DFT results

formula & symmetry & system & theory & remark & result \\
\hline
clean (110) surface of GaAs & - & surface Ga atom (bonded to 3 As, and to Cl of the adsorbate; 0.3 Å below the adsorbate-free surface's top heavy atom) beside reacted HCl (split into Cl (on Ga) and H (on As)), 0.74 nm⁻² coverage & r2SCAN on r2SCAN+rVV10 geometries & other products may be lower & ground-state q_Bader(Ga) 0.91 e; Ga Bader charge (core-hole state, incl. hole charge) 0.89 e \\
clean (110) surface of RuAl & - & Ga atom (bonded to 3 C, and to 2 Ru and Al of the surface) of intact adsorbed GaMe3, 1.00 nm⁻² coverage & r2SCAN on r2SCAN+rVV10 geometries & at best metastable, as a reacted form is lower & ground-state q_Bader(Ga) 0.89 e; Ga Bader charge (core-hole state, incl. hole charge) 0.93 e; change in adsorbate Bader electron population from the ground state to the core-hole state (overestimates electron transfer) 0.82 \\
hexagonal GaN & - & Pt_i center, charge +2, atom: Ga with 3 N at 1.86 to 2.08 Å and 1 Pt at 2.32 Å, 2.3 Å from the defect & DFT (r2SCAN) & - & Ga Bader charge q (ground state) 1.48 e; Bader charge difference Δq of Ga (defective minus pristine crystal) -0.13 e \\
(101) face of alpha-cristobalite SiO2 carrying 4.9 hydroxyls per square nanometre as single silanols & - & Ga atom (in C2H8GaHfO3; bonded to 2 O and 2 C) of the adsorbed product of the step Hf-O-H* + GaMe3 → Hf-O-GaMe2* + CH4 (earlier: HfCl4 binds at O-H and loses Cl as HCl, then H2O replaces the grafted group's Cl with OH, releasing HCl (three times)), 0.61 nm⁻² coverage & r2SCAN on r2SCAN+rVV10 geometries & the product may have lower forms & ground-state q_Bader(Ga) 1.46 e; Ga Bader charge (core-hole state, incl. hole charge) 1.78 e; change in adsorbate Bader electron population from the ground state to the core-hole state (overestimates electron transfer) 0.11 \\
NiSi & Pnma & Ga on Ni's site & DFT (r2SCAN) & - & net Bader charge of gallium 0.23 e; μ(Ga) 0.0 Bohr magnetons; Ω_rel 8.3 Å³; minimum Ga-Si distance 2.42 Å; minimum Ga-Ni distance 2.57 Å \\
a-InGaZnO4 functionalized with OH at 6.9 groups/nm² & - & surface Ga atom (bonded to 4 O, and to N of the adsorbate; 0.8 Å below the adsorbate-free surface's top heavy atom) beside intact adsorbed Ti(NMe2)4, 0.86 nm⁻² coverage & r2SCAN on r2SCAN+rVV10 geometries & one small patch, and a learned potential made the glass; the surface is metastable, as it has a lower form & ground-state q_Bader(Ga) 1.89 e; Ga Bader charge (core-hole state, incl. hole charge) 2.26 e \\
InAs & F-43m & substitutional Ga on the In sublattice at an anti-phase boundary on (110), after shear displacement parallel to the boundary plane, starting from the ideal structure, defect charge q = 0 & DFT (r2SCAN) & - & Bader charge of Ga at the site nearest the fault plane 0.51 e; nearest-neighbor distance of Ga on the site nearest the fault plane 2.49 Å; Q_Bader(Ga), far from the fault 0.77 e; nearest-neighbor distance of Ga far from the fault 2.497 Å; relaxation volume at a bulk-like site far from the fault plane -12.7 Å³ \\
β-Ga2O3 & - & N_i center, charge +3, atom: Ga with 5 O at 1.89 to 2.04 Å, 4.1 Å from the defect & DFT (r2SCAN) & metastable, as the same atoms form a lower defect & Ga Bader charge q (ground state) 1.96 e; Bader charge difference Δq of Ga (defective minus pristine crystal) -0.04 e \\
bare AlN(10-10) & - & Ga atom (bonded to 3 C, and to N of the surface) of intact adsorbed GaMe3, coverage 1.08 per nm² & r2SCAN on r2SCAN+rVV10 geometries & partly dissociated, with a bond stretched by over 18%; at best metastable, as a reacted form is lower & ground-state q_Bader(Ga) 1.36 e; Ga Bader charge (core-hole state, incl. hole charge) 1.61 e; change in adsorbate Bader electron population from the ground state to the core-hole state (overestimates electron transfer) 0.24 \\
clean (110) surface of NiAl & - & Ga atom (bonded to 3 Cl, and to Ni of the surface) of intact adsorbed GaCl3, 1.08 nm⁻² coverage & r2SCAN on r2SCAN+rVV10 geometries & at best metastable, as a reacted form is lower & ground-state q_Bader(Ga) 1.11 e; Ga Bader charge (core-hole state, incl. hole charge) 1.15 e; change in adsorbate Bader electron population from the ground state to the core-hole state (overestimates electron transfer) 0.86 \\
single Ga atom on freestanding pristine monolayer 1H-TaS2 & - & relaxed adsorption geometry & rev-vdW-DF2 & - & Ga Bader charge 0.64 e; Hirshfeld magnetic moment of Ga 0.00 Bohr magnetons; total spin moment M_tot 0 Bohr magnetons; shortest Ga-S distance 2.71 Å; shortest Ga-Ta distance 3.49 Å \\
gaseous triisopropylgallium (Ga(iPr)3) & - & Ga atom (bonded to 3 C), isolated molecule & r2SCAN on r2SCAN+rVV10 geometries & - & ground-state q_Bader(Ga) 1.19 e; Ga Bader charge (core-hole state, incl. hole charge) 1.41 e \\
AlP & F-43m & Ga_Al at the ISF on the (111) plane, defect charge of 0 & r2SCAN (VASP) & - & Bader charge of Ga at the site nearest the fault plane 0.9 e; distance from Ga on the site closest to the fault plane to its nearest P neighbor 2.372 Å; off-center displacement of Ga at the site closest to the fault plane 0.01 Å; Q_Bader(Ga), far from the fault 0.9 e; smallest gallium–phosphorus separation well away from the fault 2.371 Å; off-center displacement of Ga far from the fault 0.00 Å \\
Nb & Im-3m & Ga_Nb at the unstable stacking fault along the 1/2[1-11] slip path on (110) & DFT (r2SCAN) & - & Bader charge of Ga at the site nearest the fault plane -0.86 e; nearest-neighbor distance of Ga on the site nearest the fault plane 2.791 Å; Q_Bader(Ga), far from the fault -0.86 e; nearest-neighbor distance of Ga far from the fault 2.869 Å; relaxation volume at a bulk-like site far from the fault plane -3.2 Å³ \\
lone Ga atom on free-standing graphene with a six-atom hole made by deleting a single ring & - & relaxed adsorption geometry & r2SCAN+rVV10 & - & Ga Bader charge 1.07 e; Hirshfeld magnetic moment of Ga 0.07 Bohr magnetons; total spin moment M_tot 1 Bohr magnetons; shortest Ga-C distance 1.89 Å \\
a-HfO2 functionalized with OH at 6.7 groups/nm² & - & Ga atom (bonded to 3 C, and to O of the surface) of intact adsorbed GaEt3, 0.84 nm⁻² coverage & r2SCAN on r2SCAN+rVV10 geometries & one small patch, and a learned potential made the glass & ground-state q_Bader(Ga) 1.32 e; Ga Bader charge (core-hole state, incl. hole charge) 1.58 e; change in adsorbate Bader electron population from the ground state to the core-hole state (overestimates electron transfer) 0.14 \\
Al3Sc & Pm-3m & Ga on Al's site at the antiphase boundary on (111), with a shift of 1/2[1-10] & r2SCAN (VASP) & - & Bader charge of Ga at the site nearest the fault plane -1.1 e; distance from Ga on the site closest to the fault plane to its nearest Al neighbor 2.792 Å; off-center displacement of Ga at the site closest to the fault plane 0.01 Å; Q_Bader(Ga), far from the fault -1.0 e; smallest gallium–scandium separation well away from the fault 2.866 Å; off-center displacement of Ga far from the fault 0.00 Å \\
Cu & Fm-3m & Ga on Cu's site at the top of the slip by 1/6[11-2] on (111) & DFT (r2SCAN) & - & Bader charge of Ga at the site nearest the fault plane 0.26 e; nearest-neighbor distance of Ga on the site nearest the fault plane 2.49 Å; Q_Bader(Ga), far from the fault 0.27 e; nearest-neighbor distance of Ga far from the fault 2.545 Å; relaxation volume at a bulk-like site far from the fault plane 2.8 Å³ \\
W & Im-3m & Ga_W at the unstable stacking fault along the 1/2[1-11] slip path on (110) & DFT (r2SCAN) & - & Bader charge of Ga at the site nearest the fault plane -0.12 e; nearest-neighbor distance of Ga on the site nearest the fault plane 2.731 Å; Q_Bader(Ga), far from the fault -0.04 e; nearest-neighbor distance of Ga far from the fault 2.769 Å; relaxation volume at a bulk-like site far from the fault plane -1.3 Å³ \\
an extra Ga atom in amorphous AlN & - & charge +1, mean over cells & DFT (r2SCAN) & a learned potential made the glass & Bader atomic charge of Ga at the migration starting point 0.42 e; net spin moment at the initial site of the migration path 0 Bohr magnetons; dNN(Ga) in the initial state of migration 1.91 Å; distortion energy of the amorphous matrix in the initial state of migration 3.10 eV \\
ZnSe & F-43m & Ga_Zn at the ISF on the (111) plane, defect charge of +1 & DFT (r2SCAN) & - & Bader charge of Ga at the site nearest the fault plane 1.12 e; nearest-neighbor distance of Ga on the site nearest the fault plane 2.435 Å; Q_Bader(Ga), far from the fault 1.11 e; nearest-neighbor distance of Ga far from the fault 2.433 Å \\
clean Ru(0001) surface & - & Ga atom (in ClGa; bonded to Cl, and to 3 Ru of the surface) of reacted GaCl3 (split into ClGa (on Ru) and 2 × Cl (on Ru)), 0.99 nm⁻² coverage & r2SCAN on r2SCAN+rVV10 geometries & other products may be lower & ground-state q_Bader(Ga) 0.71 e; Ga Bader charge (core-hole state, incl. hole charge) 0.61 e; change in adsorbate Bader electron population from the ground state to the core-hole state (overestimates electron transfer) 1.07 \\
WSi2 & I4/mmm & Ga on Si's site at the stacking fault on (110), with a shift of 1/4[1-11] & DFT (r2SCAN) & - & Bader charge of Ga at the site nearest the fault plane 0.16 e; nearest-neighbor distance of Ga on the site nearest the fault plane 2.58 Å; Q_Bader(Ga), far from the fault 0.16 e; nearest-neighbor distance of Ga far from the fault 2.58 Å; relaxation volume at a bulk-like site far from the fault plane 2.5 Å³ \\
Si & Fd-3m & (111) cleavage through a layer of substitutional Ga on Si sites, 1.95 Ga atoms/nm² (1 per 4 primitive surface cells), charge-neutral supercell, cleaved between atomic layers 2.36 Å apart, Ga on the relaxed cleavage surface & DFT (r2SCAN) & - & net Bader charge of gallium 0.18 e; minimum Ga-Si distance 2.334 Å; signed perpendicular distance Δz of Ga above the outermost atom of the host -0.25 Å \\
zinc-blende GaP & F-43m & V_P center, charge +1, atom: Ga with 3 P at 2.31 Å, 2.7 Å from the defect & DFT (r2SCAN) & the vacancy's electrons may be shared out unevenly & Ga Bader charge q (ground state) 0.72 e; Bader charge difference Δq of Ga (defective minus pristine crystal) -0.08 e \\